First-principles data

At the LDA level, the (101) surface of CaCo2As2 (I4/mmm) (7.5 Å slab) (remark: doubtful: it includes the strain energy of another functional's geometry) shows a surface formation energy of 1.26 J/m^2. According to SevenNet-l3i5 (machine-learned potential), the (110) surface of AlN (Fm-3m) (21.5 Å film) has a surface formation energy of 2.99 J/m^2.